Calculations on Ru2ZrGa in No. 225 with r²SCAN yield a formation energy of -0.60 eV/atom.
With r²SCAN, we obtain for Na2Ba(SeO3)2 in No. 2 a formation energy of -1.73 eV/atom.